First-principles data

- gaseous GeCl4(NHMe2)⁺, doublet, in loosely held pieces, cation of: tetrachloro(dimethylamine)germanium: ωB97X-D3(BJ) shortest Ge-Cl distance 2.086 Å, Ge-N distance 4.123 Å
- gaseous GeCl3(OiPr): PBE0-D3(BJ) shortest Ge-Cl distance (centre to ligand) 2.107 Å, longest Ge-Cl distance (centre to ligand) 2.126 Å, Ge-O distance (centre to ligand) 1.731 Å, intrinsic atomic orbital charge on the central Ge 1.20 e, Bader charge on the central Ge 2.13 e
- gaseous GeCl3(NMe2), name: trichloro(dimethylamino)germane: ωB97X-D3(BJ) shortest Ge-Cl distance (center to ligand) 2.119 Å, longest Ge-Cl distance (center to ligand) 2.137 Å, Ge-N distance 1.799 Å, smallest Cl-Ge-Cl angle 107 degrees, largest Cl-Ge-Cl angle 109 degrees, smallest Cl-Ge-N angle 110 degrees
- gaseous GeCl2(NCMe)⁻, doublet, in loosely held pieces, anion of: (acetonitrile)dichlorogermanium: ωB97X-D3(BJ) shortest Ge-Cl distance 2.316 Å, Ge-N distance 6.356 Å
- gaseous GeCl3(OSiH3)⁺, doublet, cation of: trichloro(siloxy)germane: ωB97X-D3(BJ) (remark: the ion is at best metastable) shortest Ge-Cl distance (center to ligand) 2.066 Å, longest Ge-Cl distance (center to ligand) 2.252 Å, Ge-O distance 1.751 Å, smallest Cl-Ge-Cl angle 107 degrees, largest Cl-Ge-Cl angle 117 degrees, smallest Cl-Ge-O angle 97 degrees
- gaseous GeCl2(thf)⁻, doublet, in loosely held pieces, anion of: dichloro(tetrahydrofuran)germanium: ωB97X-D3(BJ) shortest Ge-Cl distance 2.313 Å, Ge-O distance 4.897 Å
- gaseous GeCl3(StBu)⁻, doublet, anion of: (tert-butanethiolato)trichlorogermane: ωB97X-D3(BJ) shortest Ge-Cl distance (center to ligand) 2.228 Å, longest Ge-Cl distance (center to ligand) 2.404 Å, Ge-S distance 2.258 Å, smallest Cl-Ge-Cl angle 98 degrees, largest Cl-Ge-Cl angle 149 degrees, smallest Cl-Ge-S angle 92 degrees
- gaseous GeCl3(dmae)⁻, doublet, rearranged, anion of: trichloro(2-dimethylaminoethoxy)germane: ωB97X-D3(BJ) shortest Ge-Cl distance 2.237 Å, Ge-O distance 1.806 Å, Ge-N distance 2.808 Å
- gaseous GeCl3(OSiH3)⁻, doublet, anion of: trichloro(siloxy)germane: ωB97X-D3(BJ) shortest Ge-Cl distance (center to ligand) 2.226 Å, longest Ge-Cl distance (center to ligand) 2.377 Å, Ge-O distance 1.793 Å, smallest Cl-Ge-Cl angle 101 degrees, largest Cl-Ge-Cl angle 152 degrees, smallest Cl-Ge-O angle 95 degrees
- gaseous GeCl3(NCO)⁻, doublet, anion of: trichloro(isocyanato)germane: ωB97X-D3(BJ) shortest Ge-Cl distance (center to ligand) 2.207 Å, longest Ge-Cl distance (center to ligand) 2.349 Å, Ge-N distance 1.878 Å, smallest Cl-Ge-Cl angle 102 degrees, largest Cl-Ge-Cl angle 151 degrees, smallest Cl-Ge-N angle 96 degrees
- gaseous GeCl3(NEtMe): PBE0-D3(BJ) shortest Ge-Cl distance (centre to ligand) 2.126 Å, longest Ge-Cl distance (centre to ligand) 2.146 Å, Ge-N distance (centre to ligand) 1.795 Å, intrinsic atomic orbital charge on the central Ge 1.10 e, Bader charge on the central Ge 2.03 e
- gaseous GeCl4(PMe3)⁺, doublet, in loosely held pieces, cation of: tetrachloro(trimethylphosphine)germanium: ωB97X-D3(BJ) shortest Ge-Cl distance 2.130 Å, Ge-P distance 4.902 Å
- gaseous GeCl3(OPh), name: trichloro(phenoxy)germane: ωB97X-D3(BJ) shortest Ge-Cl distance (center to ligand) 2.103 Å, longest Ge-Cl distance (center to ligand) 2.114 Å, Ge-O distance 1.752 Å, smallest Cl-Ge-Cl angle 109 degrees, largest Cl-Ge-Cl angle 110 degrees, smallest Cl-Ge-O angle 106 degrees
- gaseous GeCl3(OMe)⁻, doublet, anion of: trichloro(methoxy)germane: ωB97X-D3(BJ) shortest Ge-Cl distance (center to ligand) 2.243 Å, longest Ge-Cl distance (center to ligand) 2.383 Å, Ge-O distance 1.793 Å, smallest Cl-Ge-Cl angle 101 degrees, largest Cl-Ge-Cl angle 150 degrees, smallest Cl-Ge-O angle 95 degrees
- gaseous GeCl4(py), py: pyridine: PBE0-D3(BJ) shortest Ge-Cl distance (centre to ligand) 2.149 Å, longest Ge-Cl distance (centre to ligand) 2.181 Å, Ge-N distance (centre to ligand) 2.376 Å, intrinsic atomic orbital charge on the central Ge 1.01 e, Bader charge on the central Ge 2.00 e